DFT results

CCl3F3Si (C2/m, monoclinic), under 3 GPa pressure by DFT (LDA) => calculated smallest direct gap 5.903 eV
Cd2NiO3 (P-3m1, trigonal) by DFT-PBEsol (remark: doubtful) => spin polarisation near the Fermi level 67.65 %
tin(II) oxide (SnO) (Pmn2_1, orthorhombic) by r²SCAN+D3(BJ) => mean electron effective mass 0.35 electron masses
Ba3ZnN2O (P4/mmm, tetragonal) by WC => calculated band gap 0.37 eV
TaSn2Se6 (C2/m) by rVV10 => volume 26.8 Å³ per atom
Ba2AgAu4Sb3 (P-4m2, tetragonal), under uniaxial strain of +2.25% in the [110] direction by optB88-vdW => density of states within about 0.2 eV of the Fermi level 0.286 states/eV per atom
C24H28N2O4 (C2/c, monoclinic), under 2 GPa pressure by r²SCAN+D3(BJ) => longest distance from H to its first shell of neighbours 1.090 Å, change in volume -10.89 %
La2YIn3S6 (C2/m, monoclinic), (010)-plane biaxial strain: +2.25%, cell clamped out of plane by HSE12 => calculated band gap 2.27 eV
CsAgO2 (Pmmm, orthorhombic) by DFT-PBEsol => calculated smallest direct gap 1.029 eV
HfRh6Au2 (Immm, orthorhombic) by PET-MAD-S 1.6 (machine-learned potential) (remark: without LO-TO splitting) => highest zone-center phonon frequency 203 cm⁻¹
YAlGeO5 (Pbam, orthorhombic), +4.5% equibiaxial strain in (010) by DFT-r2SCAN => longest distance from Y to its first shell of neighbours 2.702 Å, strain normal to the (010) plane -2.983 %
KCdGeO3F (P-6m2, hexagonal) by LAK => volume 17.6 Å³ per atom
AuGaS2 (I-42d) by PET-OMAD-S (machine-learned potential) => volume 20.8 Å³ per atom
TiCoSi (Pnma, orthorhombic), -2.4% equibiaxial strain in (001) by SevenNet-l3i5 (machine-learned potential) => energy relative to the unstrained cell 11.14 meV/atom, mean in-plane stress, positive in tension -5.844 GPa
NiTi2Te4 (C2/m, monoclinic) by DFT-PBEsol => bulk modulus 75 GPa
YbIn2O4 (C2/m, monoclinic), +4.5% [0001]/[1-100] shear strain by DFT-HSE06 (remark: 4f levels left out) => calculated band gap 1.91 eV
Ba2TlSbO6 (Fm-3m, cubic), -3% equibiaxial strain in (001) by DFT-HSE06 => volume 14.3 Å³ per atom
TaRh (Pmma, orthorhombic) by SevenNet-l3i5 (machine-learned potential) => formation energy -0.47 eV per atom
Ga4AlB3As8 (Pmm2) by r²SCAN+D4 (remark: doubtful: it includes the strain energy of another functional's geometry) => formation energy -0.17 eV per atom
Ge2TeS3 (C2), +1% uniaxial strain along [010] by DFT-r2SCAN => volume 27.6 Å³ per atom
Zr2N2Te (P-3m1, trigonal), under uniaxial strain of +1.5% in the [11-20] direction by DFT-PBEsol => density of states within about 0.2 eV of the Fermi level 0.137 states/eV per atom, energy relative to the unstrained cell 1.876 meV/atom, uniaxial stress, positive in tension 2.464 GPa
UCoP2 (P4/nmm) by DFT-r2SCAN => net magnetic moment 0.62 μB per atom
KAg2MnO3 (Pnma, orthorhombic) by DFT-r2SCAN => net magnetic moment 0.57 μB per atom
Fe3Al (Fm-3m), +2% biaxial strain in the (111) plane by PBEsol+SOC => net magnetic moment 1.48 μB per atom [expt.: unstrained Fe3Al (Fm-3m): saturation moment per atom = 1.3 μB]
hafnium titanate (HfTiO4) (I-4m2, tetragonal) by DFT (LDA) => volume 12.3 Å³ per atom
Ca2HfTiO6 (P4/mcc) by optB88-vdW => volume 12.2 Å³ per atom
Y2PdAg (Fm-3m, cubic) by PET-OMat-S (machine-learned potential) => bulk modulus 76 GPa
zirconium(IV) telluride (ZrTe2) (R-3m, rhombohedral) by LDA+SOC => density of states within about 0.2 eV of the Fermi level 0.345 states/eV per atom, mean Fermi velocity 4.524 10⁵ m/s
NiAgCu3 (Cm, monoclinic) by MACE-MPA-0 (machine-learned potential) => bulk modulus 128 GPa
PdCuAsO (P4/nmm, tetragonal), +0.75% equibiaxial strain in (001) by SevenNet-l3i5 (machine-learned potential) => volume 17.2 Å³ per atom
Gd3Te2F4 (I4/mmm, tetragonal) by DFT-HSE06 => calculated band gap 0.00 eV
SrMn3O4 (P4/mmm, tetragonal) by MACE-MPA-0 (machine-learned potential) (remark: without LO-TO splitting) => highest zone-center phonon frequency 482 cm⁻¹